Calculations on La2CoPdC (P4/mmm) with HSE yield a compression modulus of 102 GPa.
Calculations on In4P2AsSb (Amm2) with SevenNet-l3i5 (machine-learned potential) yield a compression modulus of 46 GPa.
Calculations on Ti4CO5 (C2/m) with MACE-MPA-0 (machine-learned potential) yield a compression modulus of 145 GPa.
Calculations on AgAuCuSn (P3m1) with PET-OMat-S (machine-learned potential) yield a compression modulus of 80 GPa.
With MACE-MPA-0 (machine-learned potential), we obtain for Mg2In6Ga (Immm) a compression modulus of 40 GPa.
Calculations on Sr2ZnGeN (P2_1/m) with GGA-PBEsol yield a compression modulus of 51 GPa.
With PET-OMat-S (machine-learned potential), we obtain for NbCoNi3Ag (R3m) a compression modulus of 177 GPa.
Calculations on Ti2Ru3Ni2Al3 (C2/m) with GGA-PBEsol yield a compression modulus of 205 GPa.
Calculations on NbWS3Se (P3m1) with rVV10 yield a compression modulus of 56 GPa.
With PET-OMat-S (machine-learned potential), we obtain for Ag4Cu3Ni2 (C2/m) a compression modulus of 119 GPa.
Calculations on MgTl2SiTe2Se2 (C2) with r²SCAN yield a compression modulus of 21 GPa.
Calculations on Nb6Mo5Rh (Immm) with PET-OMat-S (machine-learned potential) yield a compression modulus of 213 GPa.
Calculations on La6In2Sb (P-62m) with GGA-PBEsol yield a compression modulus of 44 GPa.
With r²SCAN, we obtain for K4CdP2 (R-3m) a compression modulus of 18 GPa.
With GGA-PBEsol, we obtain for Ru2CoNi (R-3m) a compression modulus of 279 GPa.
With r²SCAN, we obtain for LaCo2Ga5 (Immm) a compression modulus of 97 GPa.
With DFT-LDA, we obtain for Ca3PBr2Cl (P4/mmm) a compression modulus of 46 GPa.
With GGA-PBEsol, we obtain for IrRhCoAl3 (P4mm) a compression modulus of 216 GPa.
Calculations on Mg2Pd8Zn (P4/mmm) with optPBE-vdW yield a compression modulus of 121 GPa.
With r²SCAN, we obtain for Zn2Ge2Sb3P (C2) a compression modulus of 59 GPa.
With GGA-PBEsol, we obtain for SrAg2Al2 (P4/nmm) a compression modulus of 66 GPa.
With SevenNet-l3i5 (machine-learned potential), we obtain for TaWMo2 (Imm2) a compression modulus of 270 GPa.
With MACE-MPA-0 (machine-learned potential), we obtain for TiRhPtZn (I-4m2) a compression modulus of 195 GPa.
Calculations on Ba4CuAu2Zn (Cm) with PET-OMAD-S (machine-learned potential) yield a compression modulus of 25 GPa.
With PET-OMAD-S (machine-learned potential), we obtain for Ga8Al3 (C2/m) (remark: doubtful: it relaxed to a cell whose proportions differ from the given one's by over 8%) a compression modulus of 61 GPa.
With GGA-PBEsol, we obtain for Ti10TaNb (C2/m) (remark: doubtful: it relaxed to a cell whose proportions differ from the given one's by over 8%) a compression modulus of 128 GPa.
With PET-OMat-S (machine-learned potential), we obtain for Zr2PtSi2Ge (Pmn2_1) a compression modulus of 145 GPa.
Calculations on Ta8VMo3 (I4mm) with GGA-PBEsol yield a compression modulus of 223 GPa.
With r²SCAN, we obtain for VCd3Ga3 (R-3m) a compression modulus of 86 GPa.
With SevenNet-0+D3(BJ) (machine-learned potential), we obtain for SrMgP2O7 (C2) a compression modulus of 94 GPa.
With MACE-MPA-0 (machine-learned potential), we obtain for Pd3AuSn (C2/c) a compression modulus of 131 GPa.
With MACE-MPA-0 (machine-learned potential), we obtain for LiMgSc8Ag2Zn4 (P2/m) a compression modulus of 61 GPa.